Calculated properties

Task: estimate the PBE0 result for Mg2 S1 Se4 Te1 Zn4 (Cm, No. 8) (remark: doubtful: it includes the strain energy of another functional's geometry).
Answer: mixing energy relative to MgZn2Se2Te and MgZn2Se2S in the Imm2 structure 8.886 meV atom⁻¹